Computed values

compound; symmetry; method; remark; energy of mixing ΔE_mix (reference states: HfSiO4 and SnSiO4, both in space group Fmmm) [meV per atom]
HfSnSi2O8; #42; TPSS; doubtful: it includes the strain energy of another functional's geometry; -12.60